First-principles data

the gas-phase reaction H2O + cyclo[OSiH2OSiH2OSiH2OSiH2] → HOSiH2OSiH2OSiH2OSiH2OH, second reactant: a molecular model of a siloxane ring of four Si; surface modeled: silica by transition-state theory with Eckart tunneling on PW6B95-D3(BJ)//ωB97X-D3(BJ) (remark: not checked against measurements) → log₁₀[k$_∞$(100 °C)/(cm³ molec⁻¹ s⁻¹)] -28.7, log₁₀[k$_∞$(200 °C)/(cm³ molec⁻¹ s⁻¹)] -25.4, log₁₀[k$_∞$(300 °C)/(cm³ molec⁻¹ s⁻¹)] -23.3, log₁₀[k$_∞$(400 °C)/(cm³ molec⁻¹ s⁻¹)] -21.7
abstraction InCl$_3$(g) + SiH$_3$(g) → InCl$_2$(g) + SiH$_3$Cl(g) by transition-state theory with Eckart tunneling on r²SCAN-D4//ωB97X-D3(BJ) (remark: overstated, as the saddle lies below the reactants) → log₁₀[k$_∞$(100 °C)/(cm³ molec⁻¹ s⁻¹)] -9.4, log₁₀[k$_∞$(200 °C)/(cm³ molec⁻¹ s⁻¹)] -9.6, log₁₀[k$_∞$(300 °C)/(cm³ molec⁻¹ s⁻¹)] -10.1, log₁₀[k$_∞$(400 °C)/(cm³ molec⁻¹ s⁻¹)] -10.4
gas-phase reaction CH3CH2SH + Si(OH)3(Si(OH)3) → SiH(OH)3 + Si(OH)3(SCH2CH3), second reactant: a molecular model of an oxygen vacancy, which is an Si-Si bond; surface modeled: silica by transition-state theory with Eckart tunneling on r²SCAN-D4//ωB97X-D3(BJ) (remark: not checked against measurements) → log₁₀[k$_∞$(100 °C)/(cm³ molec⁻¹ s⁻¹)] -38.1, log₁₀[k$_∞$(200 °C)/(cm³ molec⁻¹ s⁻¹)] -33.5, log₁₀[k$_∞$(300 °C)/(cm³ molec⁻¹ s⁻¹)] -30.4, log₁₀[k$_∞$(400 °C)/(cm³ molec⁻¹ s⁻¹)] -28.2
vapor-phase conversion of Ni(PF$_3$)$_3$ into NiHCl(PF$_3$)$_3$ via HCl oxidative addition by transition-state theory with Eckart tunneling on r²SCAN-D4//ωB97X-D3(BJ) (remark: the same calculation in ωB97M-V missed its lab check on rates; may be far slower at low pressure) → log₁₀[k$_∞$(100 °C)/(cm³ molec⁻¹ s⁻¹)] -10.8, log₁₀[k$_∞$(200 °C)/(cm³ molec⁻¹ s⁻¹)] -11.3, log₁₀[k$_∞$(300 °C)/(cm³ molec⁻¹ s⁻¹)] -11.7, log₁₀[k$_∞$(400 °C)/(cm³ molec⁻¹ s⁻¹)] -11.9
reaction TaF$_5$(g) + SiHCl$_3$(g) → Ta(SiCl$_3$)F$_4$(g) + HF(g) by transition-state theory with Eckart tunneling on PBE0-D3(BJ)//ωB97X-D3(BJ) (remark: not checked against measurements) → log₁₀[k$_∞$(100 °C)/(cm³ molec⁻¹ s⁻¹)] -37.8, log₁₀[k$_∞$(200 °C)/(cm³ molec⁻¹ s⁻¹)] -32.9, log₁₀[k$_∞$(300 °C)/(cm³ molec⁻¹ s⁻¹)] -29.7, log₁₀[k$_∞$(400 °C)/(cm³ molec⁻¹ s⁻¹)] -27.5
gas-phase reaction MoOF4 + Si(OH)(OSiH3)3 → Mo(OSi(OSiH3)3)(OH)F4, second reactant: a molecular model of a lone silanol; surface modeled: silica by transition-state theory with Eckart tunneling on PBE0-D3(BJ)//ωB97X-D3(BJ) (ωB97X-V for some structures) (remark: not checked against measurements) → log₁₀[k$_∞$(100 °C)/(cm³ molec⁻¹ s⁻¹)] -26.8, log₁₀[k$_∞$(200 °C)/(cm³ molec⁻¹ s⁻¹)] -24.7, log₁₀[k$_∞$(300 °C)/(cm³ molec⁻¹ s⁻¹)] -23.3, log₁₀[k$_∞$(400 °C)/(cm³ molec⁻¹ s⁻¹)] -22.2
gas-phase silylation Ni(tmeda)Cl2 + Si2H6 → Ni(tmeda)(SiH3)Cl + SiH3Cl, tmeda: tetramethylethylenediamine by transition-state theory with Eckart tunneling on PBE0-D3(BJ)//ωB97X-D3(BJ) (remark: not checked against measurements; needs a change of spin, so may be far slower) → log₁₀ k$_∞$ at 100 °C (singlet PES, k$_∞$ in cm³ molec⁻¹ s⁻¹) -32.0, log₁₀ k$_∞$ at 200 °C (singlet PES, k$_∞$ in cm³ molec⁻¹ s⁻¹) -28.6, log₁₀ k$_∞$ at 300 °C (singlet PES, k$_∞$ in cm³ molec⁻¹ s⁻¹) -26.3, log₁₀ k$_∞$ at 400 °C (singlet PES, k$_∞$ in cm³ molec⁻¹ s⁻¹) -24.7
gas-phase protolysis Si(CH3)3(N(CH3)2) + HCOOH → Si(CH3)3(OCHO) + HN(CH3)2 by transition-state theory with Eckart tunneling on ωB97M-V//ωB97X-D3(BJ) (remark: this method missed its lab check on rates; overstated, as the saddle lies below the reactants) → log₁₀[k$_∞$(100 °C)/(cm³ molec⁻¹ s⁻¹)] -17.5, log₁₀[k$_∞$(200 °C)/(cm³ molec⁻¹ s⁻¹)] -17.1, log₁₀[k$_∞$(300 °C)/(cm³ molec⁻¹ s⁻¹)] -16.9, log₁₀[k$_∞$(400 °C)/(cm³ molec⁻¹ s⁻¹)] -16.7
the gas-phase silylation B(CH3)3 + SiH4 → CH3B(CH3)SiH3 + CH4 by transition-state theory with Eckart tunneling on CCSD(T)//ωB97X-D3(BJ) (remark: not checked against measurements) → log₁₀[k$_∞$(100 °C)/(cm³ molec⁻¹ s⁻¹)] -32.0, log₁₀[k$_∞$(200 °C)/(cm³ molec⁻¹ s⁻¹)] -28.0, log₁₀[k$_∞$(300 °C)/(cm³ molec⁻¹ s⁻¹)] -25.4, log₁₀[k$_∞$(400 °C)/(cm³ molec⁻¹ s⁻¹)] -23.4
the gas-phase reaction Mo(CO)5 + Si(OH)(CH3)(OSiH3)2 → MoH(OSi(CH3)(OSiH3)2)(CO)5, second reactant: a molecular model of a silanol beside a methyl; surface modeled: a low-k organosilicate by transition-state theory with Eckart tunneling on PW6B95-D3(BJ)//ωB97X-D3(BJ) (remark: not checked against measurements) → log₁₀[k$_∞$(100 °C)/(cm³ molec⁻¹ s⁻¹)] -26.0, log₁₀[k$_∞$(200 °C)/(cm³ molec⁻¹ s⁻¹)] -24.1, log₁₀[k$_∞$(300 °C)/(cm³ molec⁻¹ s⁻¹)] -22.8, log₁₀[k$_∞$(400 °C)/(cm³ molec⁻¹ s⁻¹)] -21.8
the gas-phase ligand exchange Ir(CH2CHCH2)(CO)3 + SiH2Cl2 → IrCl(CO)3 + SiH2ClCH2CHCH2 by transition-state theory with Eckart tunneling on r²SCAN-D4//ωB97X-D3(BJ) (remark: not checked against measurements; part of the path wasn't followed, so the barrier may be higher) → log₁₀[k$_∞$(100 °C)/(cm³ molec⁻¹ s⁻¹)] -31.8, log₁₀[k$_∞$(200 °C)/(cm³ molec⁻¹ s⁻¹)] -28.3, log₁₀[k$_∞$(300 °C)/(cm³ molec⁻¹ s⁻¹)] -26.0, log₁₀[k$_∞$(400 °C)/(cm³ molec⁻¹ s⁻¹)] -24.4
gas-phase protolysis Pt(CH3)2(cod) + HI → Pt(CH3)(cod)I + CH4, cod: 1,5-cyclooctadiene by transition-state theory with Eckart tunneling on ωB97M-V//ωB97X-D3(BJ) (remark: this method missed its lab check on rates) → log₁₀[k$_∞$(100 °C)/(cm³ molec⁻¹ s⁻¹)] -17.7, log₁₀[k$_∞$(200 °C)/(cm³ molec⁻¹ s⁻¹)] -17.0, log₁₀[k$_∞$(300 °C)/(cm³ molec⁻¹ s⁻¹)] -16.5, log₁₀[k$_∞$(400 °C)/(cm³ molec⁻¹ s⁻¹)] -16.1